First-principles data

| compound | system | method | remark | log10 r (r in s⁻¹ per free site) from the gas phase at 1 Torr, 25 °C | log10 r (r in s⁻¹ per free site) from the gas phase at 1 Torr, 250 °C | log10 r (r in s⁻¹ per free site) from the gas phase at 1 Torr, 600 °C |
|---|---|---|---|---|---|---|
| α-quartz SiO2(0001) with 9.7 F per nm² | etch step (*O)2SiF2 + CF3(g) → (*O)SiF2(CF3) + *O• (CF3• breaking the Si-O back bond, from the Si side), 1.44 nm² cell | transition-state theory on RPBE//r2SCAN+rVV10 | r2SCAN+rVV10 missed its lab check on barriers; semilocal DFT tends to lower or remove radicals' barriers | -48.6 | -27.2 | -15.5 |